Simulation summary

Calculations on Ba2Pd6GeSb (C2/m, monoclinic) with DFT (r2SCAN) yield an E_form of -0.68 eV/atom.
With r²SCAN+U, we obtain for LiMnAlF6 (P-31c, trigonal) an E_form of -3.45 eV/atom.